Simulation summary

formula; space group; theory; result
Rb2CuAs; Cmcm, No. 63; HSE06; "theoretical minimum direct energy gap 1.80 eV; theoretical SOC-corrected band gap 1.80 eV"
Cu4GeP8; I4_1/a, No. 88; HSE06; "theoretical minimum direct energy gap 2.12 eV; theoretical SOC-corrected band gap 1.84 eV"
BiGaO3; P2_1/c, No. 14; HSE06; "theoretical minimum direct energy gap 4.39 eV; theoretical SOC-corrected band gap 4.06 eV; theoretical smallest same-k valence-to-conduction gap with SOC 4.12 eV"
Rb3K3Se4S2; P-62m, No. 189; HSE06; "theoretical minimum direct energy gap 2.20 eV; theoretical SOC-corrected band gap 1.75 eV; theoretical smallest same-k valence-to-conduction gap with SOC 2.09 eV"